Computed values

CaZrO3 in R3c
functional: HSE06
formation energy: -3.42 eV per atom
lab value: CaZrO3 (Pnma): formation enthalpy -1766.9 kJ/mol (298 K)

stannite-type copper cadmium tin selenide
functional: r²SCAN+rVV10
elongation of the equilibrium shape: 1
flatness of the equilibrium shape: 1.38
share of the equilibrium shape on its main form of face: 25 %
mean surface energy of the equilibrium shape: 0.54 J/m²
formation energy of a 5 nm particle: -0.332 eV per atom
sphericity of the equilibrium shape: 0.94

2H-tin disulfide in #164
functional: G0W0 from r²SCAN
theoretical band gap by G0W0: 2.30 eV
lab value: band gap 2.1 eV (berndtite)

KZn4Sb3O12 in R3
functional: r2SCAN
bulk modulus: 127 GPa